DFT-r2SCAN run on IrCu(1 1 0) (P4/mmm, tetragonal), 7.5 Å film (remark: doubtful: it includes the strain energy of another functional's geometry) finished: γ_surf = 2.29 J/m²
DFT-PBE run on W2MoSi6(0 0 1) (C222, orthorhombic), 19.8 Å film (remark: doubtful: it includes the strain energy of another functional's geometry) finished: γ_surf = 2.00 J/m²
PET-MAD-S 1.6 (machine-learned potential) run on CaCl2-type calcium dibromide(0 0 1) (Pnnm, orthorhombic), 10.8 Å film finished: γ_surf = 0.41 J/m²
PET-OMat-S+D3(BJ) (machine-learned potential) run on ZnCl2 (Pna21), (100) surface, 9.6 Å film finished: γ_surf = 0.38 J/m²
DFT-PBE run on B2 TiZn(1 1 0) (Pm-3m, cubic), 6.6 Å film finished: γ_surf = 1.82 J/m²
r2SCAN+rVV10 run on NiAs-type nickel monoantimonide(11-20), 5.9 Å film (remark: doubtful: it includes the strain energy of another functional's geometry) finished: γ_surf = 1.33 J/m²
SevenNet-l3i5 (machine-learned potential) run on ordered Ga0.5Al0.5N(11-20) (P3m1, trigonal), 4.7 Å film finished: γ_surf = 1.97 J/m²
DFT-r2SCAN run on high-temperature clinoenstatite (MgSiO3) (C2/c), (001) surface, 7.4 Å film finished: γ_surf = 1.42 J/m²